First-principles data

r2SCAN meta-GGA predicts that Rb2Au2Sn [No. 15] has an Au 5d PDOS at EF (states/eV/Au atom) of 0.047, a Sn 5s PDOS at EF (states/eV/Sn atom) of 0.042 and a Sn 5p PDOS at EF (states/eV/Sn atom) of 0.52. r2SCAN meta-GGA predicts that Sc9MgHf2 [No. 123] has a Sc 3d PDOS at EF (states/eV/Sc atom) of 0.84 and a Hf 5d PDOS at EF (states/eV/Hf atom) of 1.20. r2SCAN meta-GGA gives MgCu6In [No. 38] a Cu 3d PDOS at EF (states/eV/Cu atom) of 0.086, an In 5s PDOS at EF (states/eV/In atom) of 0.097 and an In 5p PDOS at EF (states/eV/In atom) of 0.39. r2SCAN meta-GGA predicts that Ni3Au2In2 [R-3m] has a Ni 3d PDOS at EF (states/eV/Ni atom) of 0.69, an Au 5d PDOS at EF (states/eV/Au atom) of 0.12, an In 5s PDOS at EF (states/eV/In atom) of 0.095 and an In 5p PDOS at EF (states/eV/In atom) of 0.36. r2SCAN meta-GGA gives Ni5IrGe2 [Pbam] a Ni 3d PDOS at EF (states/eV/Ni atom) of 0.75, an Ir 5d PDOS at EF (states/eV/Ir atom) of 0.52, a Ge 4s PDOS at EF (states/eV/Ge atom) of 0.005 and a Ge 4p PDOS at EF (states/eV/Ge atom) of 0.060. r2SCAN+rVV10 predicts that NpSbSe4 [C2/m] has a Np 6d PDOS at EF (states/eV/Np atom) of 0.32, a Np 5f PDOS at EF (states/eV/Np atom) of 0.41, a Sb 5s PDOS at EF (states/eV/Sb atom) of 0.48, a Sb 5p PDOS at EF (states/eV/Sb atom) of 0.050 and a Se 4p PDOS at EF (states/eV/Se atom) of 0.38. r2SCAN meta-GGA gives CaY3Se4 [No. 65] a Ca 3d PDOS at EF (states/eV/Ca atom) of 0.26, an Y 4d PDOS at EF (states/eV/Y atom) of 0.88 and a Se 4p PDOS at EF (states/eV/Se atom) of 0.068. r2SCAN meta-GGA gives Rb2Cu2ScS4 [No. 12] a Cu 3d PDOS at EF (states/eV/Cu atom) of 0.58, a Sc 3d PDOS at EF (states/eV/Sc atom) of 0.053 and a S 3p PDOS at EF (states/eV/S atom) of 0.41. r2SCAN meta-GGA gives Ag3Zn [No. 59] an Ag 4d PDOS at EF (states/eV/Ag atom) of 0.035 and a Zn 3d PDOS at EF (states/eV/Zn atom) of 0.004. r2SCAN meta-GGA gives Fe6Pd12Au [No. 148] a Fe 3d PDOS at EF (states/eV/Fe atom) of 0.92, a Pd 4d PDOS at EF (states/eV/Pd atom) of 0.29 and an Au 5d PDOS at EF (states/eV/Au atom) of 0.17. r2SCAN meta-GGA predicts that UNiC2 [No. 129] has a U 6d PDOS at EF (states/eV/U atom) of 0.13, a U 5f PDOS at EF (states/eV/U atom) of 0.80, a Ni 3d PDOS at EF (states/eV/Ni atom) of 0.12 and a C 2p PDOS at EF (states/eV/C atom) of 0.027. r2SCAN meta-GGA gives Cr3Mn5 [No. 65] a Cr 3d PDOS at EF (states/eV/Cr atom) of 0.47 and a Mn 3d PDOS at EF (states/eV/Mn atom) of 0.32. r2SCAN meta-GGA predicts that Fe3Pt12Cu [No. 123] has a Fe 3d PDOS at EF (states/eV/Fe atom) of 0.46, a Pt 5d PDOS at EF (states/eV/Pt atom) of 0.70 and a Cu 3d PDOS at EF (states/eV/Cu atom) of 0.29. r2SCAN meta-GGA predicts that TiPd2 [No. 71] has a Ti 3d PDOS at EF (states/eV/Ti atom) of 0.78 and a Pd 4d PDOS at EF (states/eV/Pd atom) of 0.12. r2SCAN meta-GGA gives Mn2Pd6Pt [No. 12] a Mn 3d PDOS at EF (states/eV/Mn atom) of 0.18, a Pd 4d PDOS at EF (states/eV/Pd atom) of 0.88 and a Pt 5d PDOS at EF (states/eV/Pt atom) of 1.01. r2SCAN meta-GGA gives Co4Ni7Rh [P-1] a Co 3d PDOS at EF (states/eV/Co atom) of 0.79, a Ni 3d PDOS at EF (states/eV/Ni atom) of 0.78 and a Rh 4d PDOS at EF (states/eV/Rh atom) of 0.80. r2SCAN meta-GGA predicts that Sr3Mg2Au3In [No. 38] has a Sr 4d PDOS at EF (states/eV/Sr atom) of 0.71, an Au 5d PDOS at EF (states/eV/Au atom) of 0.056, an In 5s PDOS at EF (states/eV/In atom) of 0.045 and an In 5p PDOS at EF (states/eV/In atom) of 0.98. r2SCAN meta-GGA gives YbP5 [No. 11] an Yb 5d PDOS at EF (states/eV/Yb atom) of 0.18, an Yb 4f PDOS at EF (states/eV/Yb atom) of 2.89 and a P 3p PDOS at EF (states/eV/P atom) of 0.22. r2SCAN meta-GGA gives Zr2NiC [No. 63] a Zr 4d PDOS at EF (states/eV/Zr atom) of 0.51, a Ni 3d PDOS at EF (states/eV/Ni atom) of 0.34 and a C 2p PDOS at EF (states/eV/C atom) of 0.13. r2SCAN meta-GGA gives ordered Hf1.5Zr1.5Co2 [No. 38] a Hf 5d PDOS at EF (states/eV/Hf atom) of 0.94, a Zr 4d PDOS at EF (states/eV/Zr atom) of 0.83 and a Co 3d PDOS at EF (states/eV/Co atom) of 0.58. r2SCAN+rVV10 predicts that CrV2Te6 [No. 12] has a Cr 3d PDOS at EF (states/eV/Cr atom) of 0.22, a V 3d PDOS at EF (states/eV/V atom) of 0.70, a Te 5s PDOS at EF (states/eV/Te atom) of 0.007 and a Te 5p PDOS at EF (states/eV/Te atom) of 0.32. r2SCAN meta-GGA predicts that FeCoAl2 [No. 123] has a Fe 3d PDOS at EF (states/eV/Fe atom) of 1.14, a Co 3d PDOS at EF (states/eV/Co atom) of 0.28 and an Al 3p PDOS at EF (states/eV/Al atom) of 0.099. r2SCAN meta-GGA gives SrPtAl [No. 62] a Sr 4d PDOS at EF (states/eV/Sr atom) of 0.39, a Pt 5d PDOS at EF (states/eV/Pt atom) of 0.23 and an Al 3p PDOS at EF (states/eV/Al atom) of 0.58. r2SCAN meta-GGA predicts that Pd14AuAl [No. 38] has a Pd 4d PDOS at EF (states/eV/Pd atom) of 1.21, an Au 5d PDOS at EF (states/eV/Au atom) of 0.25 and an Al 3p PDOS at EF (states/eV/Al atom) of 0.17. r2SCAN meta-GGA gives Hf2IrGa [No. 11] a Hf 5d PDOS at EF (states/eV/Hf atom) of 0.47, an Ir 5d PDOS at EF (states/eV/Ir atom) of 0.19, a Ga 4s PDOS at EF (states/eV/Ga atom) of 0.012 and a Ga 4p PDOS at EF (states/eV/Ga atom) of 0.17. r2SCAN meta-GGA predicts that C15 PuIr2 has a Pu 6d PDOS at EF (states/eV/Pu atom) of 0.35, a Pu 5f PDOS at EF (states/eV/Pu atom) of 2.14 and an Ir 5d PDOS at EF (states/eV/Ir atom) of 0.49. r2SCAN meta-GGA gives CaRhGa6 [No. 123] a Ca 3d PDOS at EF (states/eV/Ca atom) of 0.25, a Rh 4d PDOS at EF (states/eV/Rh atom) of 0.31, a Ga 4s PDOS at EF (states/eV/Ga atom) of 0.037 and a Ga 4p PDOS at EF (states/eV/Ga atom) of 0.25. r2SCAN meta-GGA gives ErNi2Ge2 [No. 139] an Er 5d PDOS at EF (states/eV/Er atom) of 0.65, a Ni 3d PDOS at EF (states/eV/Ni atom) of 0.75, a Ge 4s PDOS at EF (states/eV/Ge atom) of 0.038 and a Ge 4p PDOS at EF (states/eV/Ge atom) of 0.31. r2SCAN meta-GGA gives SrAgZn [No. 12] a Sr 4d PDOS at EF (states/eV/Sr atom) of 0.77, an Ag 4d PDOS at EF (states/eV/Ag atom) of 0.032 and a Zn 3d PDOS at EF (states/eV/Zn atom) of 0.005. r2SCAN meta-GGA gives Hf2Rh4Pd2B [No. 139] a Hf 5d PDOS at EF (states/eV/Hf atom) of 0.10, a Pd 4d PDOS at EF (states/eV/Pd atom) of 0.50, a Rh 4d PDOS at EF (states/eV/Rh atom) of 0.79 and a B 2p PDOS at EF (states/eV/B atom) of 0.071. r2SCAN meta-GGA gives Cr2CoRh [No. 139] a Cr 3d PDOS at EF (states/eV/Cr atom) of 0.75, a Co 3d PDOS at EF (states/eV/Co atom) of 0.66 and a Rh 4d PDOS at EF (states/eV/Rh atom) of 0.58. r2SCAN meta-GGA gives HfPd8 [No. 139] a Hf 5d PDOS at EF (states/eV/Hf atom) of 0.25 and a Pd 4d PDOS at EF (states/eV/Pd atom) of 0.79.